1. FePt3Ni8 [P2/m]: r2SCAN-L magnetization M 0.81 μB/atom
2. Co3P (tricobalt phosphide) [I-4], on the lattice of Mn3P: r²SCAN magnetization M 1.20 μB/atom
3. Co4SnGe [Pmc2_1]: r²SCAN magnetization M 0.59 μB/atom
4. SmNiRuGe2 [I-4m2]: HSE06 (remark: doubtful: the cell isn't fully relaxed) magnetization M 1.07 μB/atom
5. Sc4PtCo2Ga [R-3m]: TM magnetization M 0.20 μB/atom
6. Ba2NiO2F2 [I4/mmm]: r²SCAN magnetization M 0.17 μB/atom
7. Ti3PtAu2 [P4/mmm]: r²SCAN magnetization M 0.48 μB/atom
8. Ti2VS3Se3 [Cm]: rev-vdW-DF2 magnetization M 0.14 μB/atom